{"formula": "Bi_4 supported on hydroxylated α-Al2O3 (0001) with 15.3 bridging OH/nm²", "case": "unreacted with the surface", "xc": "PBEsol", "remark": "the same calculation in r2SCAN+rVV10 missed its lab check; the flat form isn't level", "relative energy of the upright or heaped isomer with respect to the flat-lying isomer [eV]": -1.82}
{"formula": "a 6-atom Nb cluster on monolayer WS2", "case": "unreacted with the surface", "xc": "r²SCAN+rVV10", "remark": "this method missed its lab check", "relative energy of the upright or heaped isomer with respect to the flat-lying isomer [eV]": -2.77}
{"formula": "a 5-atom Sn cluster on monolayer MoTe2", "case": "unreacted with the surface", "xc": "PBEsol", "remark": "the same calculation in r2SCAN+rVV10 missed its lab check", "relative energy of the upright or heaped isomer with respect to the flat-lying isomer [eV]": -0.72}
{"formula": "Sn_4 supported on single-layer h-BN", "case": "unreacted with the surface", "xc": "HSE06+D3(BJ)//r²SCAN+rVV10", "remark": "the same calculation in r2SCAN+rVV10 missed its lab check", "relative energy of the upright or heaped isomer with respect to the flat-lying isomer [eV]": 0.50}
{"formula": "4-atom Nb nucleus on a substrate-free MoS2 monolayer with one S vacancy for every 16 top S sites", "case": "unreacted with the surface", "xc": "rev-vdW-DF2", "remark": "the same calculation in r2SCAN+rVV10 missed its lab check; rests on an intact structure that is metastable against reacting with the surface; the flat form isn't level", "relative energy of the upright or heaped isomer with respect to the flat-lying isomer [eV]": 0.49}
{"formula": "indium cluster (n = 4) on a bare RuO2(110) substrate", "case": "unreacted with the surface", "xc": "RPBE", "remark": "the same calculation in r2SCAN+rVV10 missed its lab check; the slab's magnetism may be an artefact", "relative energy of the upright or heaped isomer with respect to the flat-lying isomer [eV]": 0.37}
{"formula": "Ti_6 on single-layer MoSe2", "case": "unreacted with the surface", "xc": "PBEsol", "remark": "the same calculation in r2SCAN+rVV10 missed its lab check; rests on an intact structure that is metastable against reacting with the surface", "relative energy of the upright or heaped isomer with respect to the flat-lying isomer [eV]": -1.02}
{"formula": "Cu_4 supported on Si(100)(2×1)-H, two H per dimer (one on each dimer atom)", "case": "unreacted with the surface", "xc": "HSE06+D3(BJ)//r²SCAN+rVV10", "remark": "the same calculation in r2SCAN+rVV10 missed its lab check; an atom lies within the surface; rests on an intact structure that is metastable against reacting with the surface; the flat form isn't level", "relative energy of the upright or heaped isomer with respect to the flat-lying isomer [eV]": 0.04}
{"formula": "cluster of 6 Zn atoms on α-cristobalite SiO2(101) with 4.9 surface F per nm²", "case": "unreacted with the surface", "xc": "HSE06+D3(BJ)//r²SCAN+rVV10", "remark": "the same calculation in r2SCAN+rVV10 missed its lab check; a larger cell may hold a lower, longer shape; the flat form isn't level", "relative energy of the upright or heaped isomer with respect to the flat-lying isomer [eV]": -0.38}
{"formula": "supported Ag_5 on the bare CoSi2(111) surface terminated by the Si-Co-Si trilayer", "case": "unreacted with the surface", "xc": "RPBE", "remark": "the same calculation in r2SCAN+rVV10 missed its lab check", "relative energy of the upright or heaped isomer with respect to the flat-lying isomer [eV]": 0.01}
{"formula": "Mg5/Ir(111)", "case": "unreacted with the surface", "xc": "RPBE", "remark": "the same calculation in r2SCAN+rVV10 missed its lab check", "relative energy of the upright or heaped isomer with respect to the flat-lying isomer [eV]": 0.98}
{"formula": "6-atom Ir cluster on the bare m-ZrO2(-111) surface", "case": "unreacted with the surface", "xc": "rev-vdW-DF2", "remark": "the same calculation in r2SCAN+rVV10 missed its lab check", "relative energy of the upright or heaped isomer with respect to the flat-lying isomer [eV]": -0.03}
{"formula": "Re6/Cu(111)", "case": "unreacted with the surface", "xc": "PBEsol", "remark": "the same calculation in r2SCAN+rVV10 missed its lab check; a larger cell may hold a lower, longer shape", "relative energy of the upright or heaped isomer with respect to the flat-lying isomer [eV]": 0.00}
{"formula": "antimony cluster (n = 6) on a bare TiC(100) substrate", "case": "unreacted with the surface", "xc": "RPBE", "remark": "the same calculation in r2SCAN+rVV10 missed its lab check; a larger cell may hold a lower, longer shape", "relative energy of the upright or heaped isomer with respect to the flat-lying isomer [eV]": 0.80}
{"formula": "2-atom Sb nanocluster on adsorbate-free beta-Si3N4(0001)", "case": "unreacted with the surface", "xc": "rev-vdW-DF2", "remark": "the same calculation in r2SCAN+rVV10 missed its lab check; the surface is metastable, as it has a lower form", "relative energy of the upright or heaped isomer with respect to the flat-lying isomer [eV]": 3.11}
{"formula": "cobalt cluster (n = 4) on a bare AlN(10-10) substrate", "case": "unreacted with the surface", "xc": "rev-vdW-DF2", "remark": "the same calculation in r2SCAN+rVV10 missed its lab check", "relative energy of the upright or heaped isomer with respect to the flat-lying isomer [eV]": 0.07}
{"formula": "tin cluster (n = 3) on a bare RuAl(110) substrate", "case": "unreacted with the surface", "xc": "r²SCAN+rVV10", "remark": "this method missed its lab check; the slab's magnetism may be an artefact", "relative energy of the upright or heaped isomer with respect to the flat-lying isomer [eV]": 1.91}
{"formula": "Fe5/Pt(111)", "case": "unreacted with the surface", "xc": "r²SCAN+rVV10", "remark": "this method missed its lab check; includes a change of the slab's own moment", "relative energy of the upright or heaped isomer with respect to the flat-lying isomer [eV]": 0.87}
{"formula": "Al3 adsorbed on single-layer 1T-HfS2", "case": "unreacted with the surface", "xc": "PBEsol", "remark": "the same calculation in r2SCAN+rVV10 missed its lab check; the heaped form may be barely stable, or a saddle; the flat form isn't level", "relative energy of the upright or heaped isomer with respect to the flat-lying isomer [eV]": 0.39}
{"formula": "5-atom Fe cluster on TiN(111) terminated by a complete F layer at the positions of the next N layer", "case": "unreacted with the surface", "xc": "RPBE", "remark": "the same calculation in r2SCAN+rVV10 missed its lab check; a larger cell may hold a lower, longer shape; rests on an intact structure that is metastable against reacting with the surface; an idealized termination", "relative energy of the upright or heaped isomer with respect to the flat-lying isomer [eV]": -1.17}
{"formula": "cluster of 6 In atoms on the clean rutile TiO2(110) surface", "case": "unreacted with the surface", "xc": "PBEsol", "remark": "the same calculation in r2SCAN+rVV10 missed its lab check; a larger cell may hold a lower, longer shape; depends on the slab's thickness; the flat form isn't level", "relative energy of the upright or heaped isomer with respect to the flat-lying isomer [eV]": -0.04}
{"formula": "nickel cluster (n = 4) on a bare GaN(10-10) substrate", "case": "unreacted with the surface", "xc": "PBEsol", "remark": "the same calculation in r2SCAN+rVV10 missed its lab check", "relative energy of the upright or heaped isomer with respect to the flat-lying isomer [eV]": 0.41}
{"formula": "Nb_4 cluster on the bare WC(0001) surface with W as the outermost layer", "case": "unreacted with the surface", "xc": "RPBE", "remark": "the same calculation in r2SCAN+rVV10 missed its lab check", "relative energy of the upright or heaped isomer with respect to the flat-lying isomer [eV]": 0.60}
{"formula": "Sb3 adsorbed on single-layer 1T-PtSe2", "case": "unreacted with the surface", "xc": "rev-vdW-DF2", "remark": "the same calculation in r2SCAN+rVV10 missed its lab check", "relative energy of the upright or heaped isomer with respect to the flat-lying isomer [eV]": 0.79}
{"formula": "Bi_3 cluster on Mo(110) with a 1/2 ML (2×1) O overlayer in threefold hollows", "case": "unreacted with the surface", "xc": "RPBE", "remark": "the same calculation in r2SCAN+rVV10 missed its lab check", "relative energy of the upright or heaped isomer with respect to the flat-lying isomer [eV]": 1.29}
{"formula": "Ag_4 cluster on the hydroxylated (-111) surface of monoclinic HfO2 with 2.3 nm⁻² terminal OH and 2.3 nm⁻² bridging OH", "case": "unreacted with the surface", "xc": "PBEsol", "remark": "the same calculation in r2SCAN+rVV10 missed its lab check", "relative energy of the upright or heaped isomer with respect to the flat-lying isomer [eV]": 0.38}